Computed values

## CsGeSbCl₆ (P312, trigonal), constrained to the CsGeSbBr₆ lattice
r2SCAN0 results
computed minimum direct band gap: 4.513 eV

## Li2H4O2BrI (Pmm2)
GGA-PBEsol results
V/N: 13.6 Å³/atom

## omega-molybdenum
r²SCAN results
electronic density of states near the Fermi level (within about 0.2 eV): 1.272 states/eV per atom
average electron speed at the Fermi level: 4.228 10⁵ m/s

## BeGeAs₂ (I4̄2d, tetragonal)
r2SCAN0 results
computed electronic band gap: 2.12 eV

## GeSi₂ (P2/m, monoclinic)
r²SCAN results
ρ_calc: 3.405 g/cc
mean NN distance: 2.370 angstrom
a: 6.749 angstrom
unit-cell edge length b: 3.900 angstrom
length of lattice vector c: 9.545 angstrom
∠(a, c) of the conventional cell: 90.00 °

## Ti2TaVC2 (Cm)
PET-OMat-S (machine-learned potential) results
bulk modulus B: 173 GPa

## InSb (indium monoantimonide), biaxial ε_∥ = +3%, (001) plane
TASK results
computed electronic band gap: 0.00 eV
experimental value: unstrained InSb (cubic, F-43m): band gap 0.18 eV (300 K)

## ScZrN (P6̄m2, hexagonal)
PET-MAD-S 1.6 (machine-learned potential) results
remark: without LO-TO splitting
highest phonon wavenumber at q = 0 (without LO–TO splitting): 544 cm-1

## In₂SnSTe₂ (P3m1, trigonal)
rev-vdW-DF2 results
V/N: 29.6 Å³/atom

## Nb₂Co (I4/mmm, tetragonal)
GGA-PBEsol results
minimum optical phonon frequency ω_min at the Γ point (imaginary modes negative): 143.9 cm-1

## TiVBr₆ (P3̄1m, trigonal), constrained to the HfVBr₆ lattice
PET-OMat-S+D3(BJ) (machine-learned potential) results
highest Γ-point phonon frequency of the simulation cell: 282.2 cm-1

## PdAl2Se4 (I-42m)
r²SCAN results
computed electronic band gap: 0.00 eV

## TiMnRhSi (F-43m)
HSEsol results
computed electronic band gap: 1.28 eV

## calcite-type magnesium carbonate, -1.5% axial strain in the [11̄00] direction
r²SCAN results
a: 4.587 angstrom
length of lattice vector c: 14.96 angstrom
ρ_calc: 3.054 g/cc
mean NN distance: 1.446 angstrom
minimum first-shell distance around Mg: 2.078 angstrom
longest Mg–neighbour distance in the first coordination sphere: 2.099 angstrom
experimental value: unstrained MgCO3 (R-3c): density 3.05 g/cm³; unstrained MgCO3 (magnesite, R-3c): a = 4.633, c = 15.016 Å

## NbV₂B₆ (P6/mmm, hexagonal)
r²SCAN results
basal-plane resistivity due to electron-phonon scattering at room temperature: 13.99 micro-ohm cm
phonon contribution to the c-axis resistivity at room temperature: 9.401 micro-ohm cm
electron-phonon coupling strength λ: 0.447
electron mean free path at room temperature: 6.723 nm

## SrY2Te4 (P2/m)
GGA-PBEsol results
Debye temperature derived from elastic moduli: 200.0 K

## Sr2PdPtGe6 (Amm2)
HSE results
electronic density of states near the Fermi level (within about 0.4 eV): 0.288 states/eV per atom
Voigt–Reuss–Hill shear modulus: 34.99 GPa
isotropic Young's modulus in the Voigt–Reuss–Hill (VRH) scheme: 92.04 GPa
highest Γ-point phonon frequency of the simulation cell: 237.4 cm-1
ν_VRH: 0.315
speed of sound (longitudinal, polycrystalline): 4.199 km s⁻¹

## Sc₃In₂AlN₆ (P2/m, monoclinic)
r²SCAN results
V/N: 11.4 Å³/atom

## Al₅As₂Sb₃ (R3m, rhombohedral)
r2SCAN-L results
directionally averaged hole effective mass (harmonic mean): 0.242 m_0

## CuHg₂GaSeS₃ (P1, triclinic)
HSE results
directionally averaged hole effective mass (harmonic mean): 0.284 m_0

## B2NAs (P-4m2), -0.8% uniaxial strain along [001]
HSE results
computed electronic band gap: 0.66 eV

## Sc₃CoIrSn (I4/mmm, tetragonal)
PBEsol+DMFT results
maximum PM-phase persistent d-shell moment: 0.361 Bohr magnetons
largest instantaneous d-shell magnetic moment: 1.467 Bohr magnetons
m*/m_band: 1.345

## Ga₃PAs₂ (I4̄m2, tetragonal)
HSE results
computed electronic band gap: 1.73 eV

## InCdBiBr2Cl4 (C2)
GGA-PBEsol results
speed of sound (longitudinal, polycrystalline): 2.389 km s⁻¹
transverse wave speed c_T in a polycrystalline solid: 1.122 km s⁻¹
Debye temperature derived from elastic moduli: 118.3 K